the Σ15 (5-12)[11-2] symmetric tilt grain boundary in fcc Cu was studied in r²SCAN (remark: not checked against measurements), where its work of separation equals 2.85 J/m².